According to SevenNet-l3i5+D3(BJ) (machine-learned potential), ZrPtO4 in I4_1md has an E_form of -1.83 eV per atom.
According to TM, Al4NP2As in Pmm2 has an E_form of -0.53 eV per atom.
At the DFT-LDA level, TiNbCN in P4/mmm shows an E_form of -1.35 eV per atom.
At the r²SCAN level, Ge3S2Se in Cmcm shows an E_form of -0.15 eV per atom.
According to PET-OMAD-S (machine-learned potential), BeCu2GeSe2S2 in C2 has an E_form of -0.45 eV per atom.
According to WC, Pt2IBr3 in P1 (remark: doubtful: it includes the strain energy of another functional's geometry) has an E_form of -0.31 eV per atom.
At the HSE level, BeAg2SnTe4 in I-42m shows an E_form of -0.26 eV per atom.
At the PET-OMat-S (machine-learned potential) level, Pb4CdSTe4 in R-3m shows an E_form of -0.40 eV per atom.
According to OFR2, Ba2SrNa in Cmmm (remark: doubtful: it includes the strain energy of another functional's geometry) has an E_form of 0.02 eV per atom.
At the r²SCAN level, SrAg5Cd in I-4m2 shows an E_form of -0.17 eV per atom.
According to r2SCAN-L, SrCaPt2Ge2Si4 in Amm2 has an E_form of -0.55 eV per atom.
At the optB86b-vdW level, FeNiPt8 in P2/m (remark: doubtful: it includes the strain energy of another functional's geometry) shows an E_form of -0.06 eV per atom.
At the PET-MAD-S 1.6 (machine-learned potential) level, Ba4Au2AsP in P2/m shows an E_form of -1.10 eV per atom.
At the vdW-DF-cx level, MgIn2 in R32 shows an E_form of -0.05 eV per atom.
At the PET-MAD-S 1.6 (machine-learned potential) level, SrMg2As2 in P-3m1 shows an E_form of -1.17 eV per atom.
At the LDA+SOC level, BaCaZnAu2 in I-4m2 (remark: doubtful: it includes the strain energy of another functional's geometry) shows an E_form of -0.55 eV per atom.
According to GGA-PBEsol, KLi2SbSe4 in I-42m has an E_form of -0.78 eV per atom.
According to PET-MAD-S 1.6 (machine-learned potential), Sc3InS in Pm-3m has an E_form of -1.03 eV per atom.
According to r²SCAN, GaAl2B2Sb5 in R3m has an E_form of 0.14 eV per atom.
At the RPA@r2SCAN level, MgHfPd2 in Fm-3m shows an E_form of -0.70 eV per atom.
According to optPBE-vdW, CuNiGe4 in R-3m has an E_form of 0.02 eV per atom.
At the revTPSS level, hexagonal zirconium monoxide in P-62m (remark: doubtful: it includes the strain energy of another functional's geometry) shows an E_form of -2.76 eV per atom.
In experiments on MgS (Fm-3m), the formation enthalpy is -84.39 kcal/mol (298 K). According to rev-vdW-DF2, MgS in F-43m has an E_form of -1.57 eV per atom.
According to HSE06+D3(BJ), Y4O4I3Br in Cm has an E_form of -3.13 eV per atom.